{"formula": "monoclinic Ga2O3", "case": "carbon–fluorine complex (C_O–F_O)", "xc": "HSE06 hybrid DFT", "remark": "C_O–F_O(+6) may not be converged; shallow levels aren't counted", "most positive stable charge state [e]": 6}
{"formula": "CuPt-ordered In2AsP", "sg": "R3m", "case": "(11-20) surface, ending in In2AsP over In2AsP", "xc": "r²SCAN+rVV10", "average surface stress (fxx + fyy)/2 (positive in tension) [N/m]": 0.5}
{"formula": "triclinic Cu2ZnSnSeS3", "sg": "P1", "case": "substitutional antimony on the tin site, in the growth that favours it most", "xc": "r²SCAN with HSE06 band edges", "formation energy with the Fermi level at midgap [eV]": 0.93}
{"formula": "Ba3MnVO8", "sg": "R-3m", "case": "random alloy", "xc": "r²SCAN+U", "mean nearest-neighbor Mn–O bond distance [angstrom]": 1.69, "mean nearest-neighbor V–O bond distance [angstrom]": 1.71}
{"formula": "cubic Mg2Sn", "case": "substitutional antimony on the tin site, in the growth that favours it most", "xc": "r²SCAN with HSE06 band edges", "formation energy with the Fermi level at midgap [eV]": 0.02}
{"formula": "cuspidine (Ca4Si2O7F2)", "case": "fluorine on the oxygen site, site 4e at 0.3 0.54 0.84", "xc": "DD-RSH-CAM", "(+/-) CTL above the VBM [eV]": 6.99, "(+/-) CTL below the CBM [eV]": 1.93}
{"formula": "orthorhombic CaSc2O4", "sg": "Cmcm", "case": "substitutional lithium on the calcium site", "xc": "r²SCAN with HSE06 band edges", "ZPL energy for electron capture by the 0 charge state [eV]": 3.59, "lattice reorganization energy λ (e⁻ capture, initial q = 0) [eV]": 1.20, "average phonon energy for electron capture in charge state 0 [meV]": 57, "lower bound on the Huang–Rhys factor S for electron capture in charge state 0": 21.2, "classical energy barrier to non-radiative electron capture by the defect in charge state 0 [eV]": 1.20, "peak photon energy emitted if electron capture by the 0 charge state is radiative [eV]": 2.39}
{"formula": "monoclinic CaN2F2 (001) surface", "sg": "C2/m", "case": "terminated by N over N, from the bulk band edges", "xc": "r²SCAN+rVV10", "electron affinity χ [eV]": 2.54}